Simulation summary

Compound & Symmetry & Method & Stiffness matrix element C44 [GPa] & VRH Poisson's ratio & Longitudinal wave velocity of the polycrystalline aggregate [km s⁻¹] & Polycrystalline transverse sound velocity [km s⁻¹] & θ_D from elastic constants [K] \\
\hline
Nb2WZn & P4/mmm & PET-OMat-S (machine-learned potential) & 66.93 & 0.323 & 4.955 & 2.531 & 329.4 \\